Computed values

Q: What does HSE give for chalcostibite copper antimony disulphide (ε_biax = -0.5% in the (001) plane)?
A: The theoretical energy gap is 1.6 eV.
Measurements on unstrained CuSbS2 (Pnma) find a band gap of 1.5 eV (approximate).

Task: estimate the SCAN0 result for cinnabar (HgS) (P3221) (+1.6% biaxial strain in the (11-20) plane, other dimensions held).
Answer: theoretical energy gap 3.3 eV
In experiments on unstrained HgS (P3121), the band gap is 2.0 eV (red form).

Q: What does r²SCAN give for BaPdAlSi2 (I-4m2, no. 119) (using the CaPdAlSi2 cell parameters)?
A: The room-temperature resistivity is 15 μΩ cm.

Q: What does HSE give for TiSiO4 (I-4) (+2% biaxial strain in the (001) plane)?
A: The theoretical energy gap is 5.7 eV.

Task: estimate the LDA result for W2GeSi (Fm-3m).
Answer: density of states within about 0.2 eV of the Fermi energy 1.066 states/eV per atom and average band velocity magnitude at E_F 4.344 10⁵ m/s

Task: estimate the SCAN result for Sc2InAl2N5 (R-3m).
Answer: hole effective mass (harmonic mean over directions) 0.624 mₑ

Task: estimate the GGA-PBEsol result for AuCuBr6 (R-3, no. 148).
Answer: elastic stiffness c44 11.10 GPa, Poisson's ratio ν_H in the Hill approximation 0.325, speed of sound (longitudinal, polycrystalline) 2.318 km/s, S-wave velocity of the polycrystalline material 1.179 km/s and Θ_D (elastic) 132.8 K

Q: What does LAK give for Ga4Sb3P (P-43m, no. 215) (under uniaxial strain of -1.5% in the [111] direction)?
A: The volume is 28 Å³ per atom.